Q: What does r²SCAN+rVV10 on rescaled PBEsol geometries give for the (11 9 -1) face of Cu in Fm-3m (vicinal to (110), no surface reconstruction) (remark: not checked against measurements)?
A: The electron work function is 4.46 eV.